Computed values

compound	space group	case	functional	remark	highest Γ-point phonon frequency [cm⁻¹]
GaMoO4F	P4/nmm	at 4 GPa	hybrid DFT (HSE06)	without LO-TO splitting	1047